Computed values

DFT (PBEsol) predicts that the band of the O-H stretch of weakly hydrogen-bonded OH bonded to Si (the lower in wavenumber of 2 such; one mode per cell) at the reacting site before the step O-HfBr3* + H → O-HfBr2* + HBr (earlier: HfBr4 binds at O-H and loses Br as HBr) on low-cristobalite SiO2(101) (single-silanol coverage: 4.9 nm⁻²) (1.6 nm² surface cell) (remark: not checked against measurements) has an infrared intensity (per cell, field normal to the surface) of 140 km/mol.

r2SCAN meta-GGA gives the V_O–Si_Hf center in monoclinic hafnium oxide (O sublattice position coordinated by 3 Hf atoms, mean separation 2.08 Å, total spin magnetization 0 μB (charge state 0), 1 μB (charge state -1)) (remark: one vibration describes it poorly; such values missed their lab check) a Huang Rhys factor (charge 0, from the geometry of charge -1) of 20, an effective phonon energy (charge 0, along the 0/-1 configuration coordinate) of 47 meV and an effective phonon energy (charge -1, along the 0/-1 configuration coordinate) of 25 meV.

r2SCAN molecular dynamics gives one impact of a neutral 35 eV Ar atom on bare a-InGaZnO4 (incident along the surface normal, impact point 0.1 Å from the centre of the widest gap among the topmost atoms, path 1.13 Å from O at 1.8 Å below the top and 1.83 Å from Zn at 2.4 Å below the top, substrate at 0 K) (remark: not checked against measurements; one trajectory, not a mean; a learned potential made the glass) a number of the slab's bonds left broken (between the atoms that remain, after relaxing) of 10 and a number of new bonds in the slab (between the atoms that remain, after relaxing) of 13.

RPBE predicts that W diffusion along the [1-210] symmetric tilt boundary with a (10-11) boundary plane in hcp Ru (remark: the same calculation in r2SCAN missed its lab check) has a migration barrier of the pair of substitutional W and a vacancy on Ru sites (along [1-210]) of 1.85 eV and a migration barrier of the pair of substitutional W and a vacancy on Ru sites (along [10-1-2]) of 2.38 eV.

r2SCAN meta-GGA predicts that Be migration by the vacancy mechanism in Ni2Si (Pnma) (on Ni's site, paired with a vacancy of Ni, axes b < a < c) (remark: not checked against measurements) has a solute-vacancy binding energy (positive if they attract) of 0.15 eV.

RPBE//r2SCAN+rVV10 predicts that the etch step (*Ge)SiH2Cl + H(g) → *Ge• + SiH3Cl(g) (H• breaking the last Si-Ge back bond, from the Si side) on Ge(111) with every top Ge atom bearing a single H (1.25 nm² supercell) (remark: not checked against measurements) has an adsorption energy before reaction (negative if bound) of 0.04 eV, a reaction energy (from the separated reactants to the separated products) of -1.60 eV, a reaction energy (from the separated reactants to the adsorbed products, before desorption) of -1.46 eV and a desorption energy of the gaseous product of -0.14 eV.

harmonic transition-state theory on optB88-vdW//rev-vdW-DF2 gives the reaction TiCpCl3* → TiCl3* + (Cp)* on Al-terminated Al3Ti(110) precovered with 7.1 CH3 per nm² (supercell area of 1.4 nm²) (remark: the same calculation in rev-vdW-DF2 missed its lab check on clean surfaces' barriers; the layer has a lower arrangement that the search missed; the program warned about an electronic state; the layer rearranges into a lower form than its reference; the search may have missed a lower arrangement of the layer; the layer is metastable; only an estimate, as no saddle converged; may be too fast, as any rise to the separated fragments isn't counted) a log10 of the reaction probability per collision from the gas (300 °C, if the layer doesn't block it) of -31.2.

DFT (PBEsol) gives interstitial Zn in theta-Al2O3 (C2/m) (in the lowest form on its migration path) (remark: a rival form or path lies close; not checked against measurements) a relaxation volume (charge 0) of 17.8 Å³.